Computed values

formula; symmetry; system; functional; remark; result
F⁻ + SiBr⁺ ion-pair channel of gas-phase SiFBr under electron impact; -; -; B2GP-PLYP-D3(BJ)//ωB97X-D3(BJ); not checked against measurements; minimum energy thermochemically required for the reaction at 0 K 10.08 eV
gas-phase formation of SiCl(CH3)3 and Al(CH3)Cl2 from Si(CH3)4 and AlCl3 via ligand exchange; -; -; PBE0-D3(BJ)//ωB97X-D3(BJ); not checked against measurements; ΔH‡(298 K) relative to separated reactants on the singlet surface 96.2 kJ/mol
the fcc Ir(111) / 2 atomic planes of bcc Ta(110) / fcc Ir(111) junction; -; listed from the bottom up, matched at 6:5:6 surface cells, strained by up to 0.9%, each crystal's close-packed rows turned from the last one's by 19° then 19°, the two leads twinned; GGA-PBEsol; "the same calculation in r2SCAN missed its lab check; an idealized interface"; Wad (Ta/upper Ir) 5.85 J/m2
bare CoSi2(111), ending in a Si-Co-Si trilayer; -; "Cl atom (in Cl5Si2; bonded to Si; one of 5 alike) of reacted Si2Cl6 (split into Cl5Si2 (on Co) and Cl (on Co and Si)), coverage 0.91 per nm²"; r2SCAN ΔSCF on r2SCAN+rVV10 geometries; "not checked against measurements; other products may be lower; a charge-transfer final state, so the main line may lie higher"; "BE(Cl 2p3/2) + Φ(adsorbate-free surface) − BE(Cl 2p3/2, Cl bonded to Si in Si2Cl6 gas) -2.08 eV; core-hole screening part of the Cl 2p3/2 CLS relative to Cl bonded to Si in an isolated Si2Cl6 molecule, with the pre-adsorption surface work function added to the binding energy -1.47 eV"
lead zirconate titanate 50/50; R3m; In_Pb, site 3a, first coordination shell 9 × O, average site–O distance 2.77 Å; DD-RSH-CAM; -; "nearest-neighbour In–O distance, charge state +1 2.25 Å; In dopant offset from the lattice site at q = +1 0.17 Å; nearest-neighbour In–O distance, charge state 0 2.22 Å; In dopant offset from the lattice site at q = 0 0.62 Å; nearest-neighbour In–O distance, charge state -1 2.60 Å; In dopant offset from the lattice site at q = -1 0.10 Å"
gas-phase C2H4⁺ formation via e⁻ + GaF3(C2H4) → GaF3 + C2H4⁺ + 2e⁻; -; -; r2SCAN-D4//ωB97X-D3(BJ); not checked against measurements; minimum energy thermochemically required for the reaction at 0 K 10.94 eV
bare Cu(111); -; hexafluoroacetylacetone (enol) adsorbed, 0.88 nm² cell; rev-vdW-DF2//r2SCAN+rVV10; this method missed its lab check on desorption; adsorption energy of the intact molecule, negative when bound -0.12 eV
bare Mo(110); -; inhibitor layer of 1-octanethiol (bound by OctSH → C8H17S* + ½ H2), 1.54 nm² cell; optB88-vdW//r2SCAN+rVV10; r2SCAN+rVV10 missed its lab check on layers' densities and losses; saturation coverage θ_sat (filled until no sites remain or further molecules gain over 2.0 eV less than the first) 5.9 molecules per nm²
gas-phase dissociation Sc(vinyl)Cl2⁺ (rearranged) → ScCl2 + C2H3⁺; -; -; ωB97M-V//ωB97X-D3(BJ); "not checked against measurements; unsure, as CCSD(T) disagrees"; ΔE of dissociation at 0 K 2.86 eV
the gas-phase dissociative ionization e⁻ + Os(OH)2 → Os(OH) + OH⁺ + 2 e⁻; -; -; r2SCAN-D4//ωB97X-D3(BJ); "not checked against measurements; a ground state's spin is unsure"; minimum energy thermochemically required for the reaction at 0 K 17.35 eV
amorphous In-Ga-Zn oxide (In:Ga:Zn = 10:1:1); -; "In atom (bonded to 5 O; 3.73 Å from the defect) at an O vacancy holding one H (charge -1; as H on metal; the missing O was bonded to 4 In; nearest metals In at 1.7 Å, In at 1.9 Å, In at 2.2 Å, In at 3.1 Å and In at 3.7 Å)"; LAK on r2SCAN geometries; "such values missed their lab check, which had only other elements; a learned potential made the glass; it may ionize in a larger cell; metals trap two of the electrons, and in HSE06 such forms are almost never as stable as charge +1"; quadrupole coupling constant C_Q of ¹¹⁵In -98 MHz
tetragonal Hf0.5Zr0.5O2:Ce (P42/nmc, Ce at 18.8% of cations); -; 0 GPa, Hf13Zr13Ce6O64 quasirandom supercell, single configuration; HSE06 on r2SCAN+rVV10 geometries; "the same calculation in r2SCAN+rVV10 missed its lab check; the tetragonal cell is distorted, and is tetragonal only on average"; ΔE relative to the polar Pca2_1 phase 14.0 meV per formula unit
monoclinic hafnium(IV) oxide; P21/c; v_O, O site type: 4 × Hf at mean 2.20 Å, spin polarization 1 μB at q = -1 and 2 μB at q = -2; HSE; the spin is unsure; "mass-weighted displacement ΔQ between charge states -1 and -2 2.23 amu^½ Å; largest atom displacement on changing charge state, -1/-2 0.16 Å"
otherwise H-passivated Si(001)-(2×1) surface; -; "band of the rock of SiH2 bonded to two Si (one mode per cell) at the reacting site before the step Cl* + H* → HCl(g) (with both atoms from the first of two neighbouring top atoms that aren't dimerised (SiH-Cl and SiH-H); each site atom also has an outer H), in-plane cell area of 2.4 nm²"; rev-vdW-DF2; "not checked against measurements; less sure, as it couples to atoms that were held"; infrared band strength per cell for out-of-plane polarisation 0.0 km/mol
bare α-quartz SiO2(0001), closed by siloxane bridges; -; recoil ejection of O from the surface, kick 25° from the outward normal at a random open azimuth to the O atom, which has 2 O-Si bonds to the surface and is outermost, 1.44 nm² cell at 0 K; HSE06 on r2SCAN geometries; not checked against measurements; energy to remove a neutral O atom to infinity without relaxation 8.78 eV
SiO* → O* + Si* on the Si-terminated (10-12) surface of TaSi2; -; -; r2SCAN+rVV10//rev-vdW-DF2; "not checked against measurements; the surface itself rearranges"; energy of reaction with all species adsorbed separately -0.54 eV
interstitial molecular H2 in amorphous indium gallium oxide (In:Ga = 1:5); -; EF at the CBM, relative to H2 gas; r²SCAN; "a learned potential made the glass; not checked against measurements"; std. dev. of E_form among sites neighboring voids where H2 does not dissociate (charge 0) 0.07 eV
gas-phase reaction Ru(PF3)5 → Ru(PF3)4 + PF3; -; -; a collision-limit estimate on ωB97M(2)//PBE0-D3(BJ) with Lindemann falloff; not checked against measurements; log10 of the upper limit to the rate constant in s⁻¹ at 300 °C in 100 Pa of N2 2.2
amorphous InGaZnO4; -; "In atom (bonded to 6 O; to 5 O without the defect; 2.61 Å from the defect) at interstitial H (charge -1; as a hydroxyl; nearest metals Ga at 2.4 Å, In at 2.6 Å, Ga at 2.7 Å, Zn at 2.8 Å and In at 3.3 Å)"; LAK on r2SCAN geometries; "such values missed their lab check, which had only other elements; a learned potential made the glass; it may ionize in a larger cell; metals trap two of the electrons, and in HSE06 such forms are almost never as stable as charge +1"; quadrupole coupling constant C_Q of ¹¹⁵In -178 MHz
am-In2O3; -; "O atom (bonded to 4 In; 3.01 Å from the defect) at interstitial H (charge +1; as a hydroxyl; nearest metals In at 2.6 Å, In at 2.8 Å, In at 2.9 Å, In at 3.2 Å and In at 3.3 Å)"; r²SCAN; "such values missed their lab check; a learned potential made the glass"; "¹⁷O QCC (C_Q) -2.50 MHz; ηQ 0.39"
*CCHCHCHCC → *CHCHCHC + *C2 on the Al-terminated (110) facet of Al3Ti; -; -; harmonic transition-state theory on optB88-vdW//rev-vdW-DF2; "the same calculation in rev-vdW-DF2 missed its lab check on barriers; the barrier may be too low, as DFT didn't follow the whole path"; "log10 of the rate constant of the forward reaction in s⁻¹ at 200 °C 3.6; log10 of the rate constant of the forward reaction in s⁻¹ at 300 °C 5.3; log10 of the rate constant of the forward reaction in s⁻¹ at 400 °C 6.6; log10 of the backward rate constant in site⁻¹ s⁻¹ at 300 °C and unit coverages 3.6"
OsCl⁺ formation from gas-phase OsOCl (e⁻ + OsOCl → OsCl⁺ + O + 2e⁻); -; -; r2SCAN-D4//ωB97X-D3(BJ); not checked against measurements; minimum energy thermochemically required for the reaction at 0 K 14.93 eV
amorphous In-Ga-Zn oxide (In:Ga:Zn = 2:1:1); -; O atom (bonded to 2 In, 1 Ga and 1 Zn at 1.93 to 2.24 Å), defect-free, quenched sample 3; r2SCAN with semicore states; "such values missed their lab check; a learned potential made the glass"; ¹⁷O QCC (C_Q) -1.22 MHz
wurtzite aluminium nitride; -; B_N; r2SCAN with HSE06 band edges; such peaks were too low in GaN; emission maximum assuming radiative hole capture by a center of charge -1 2.26 eV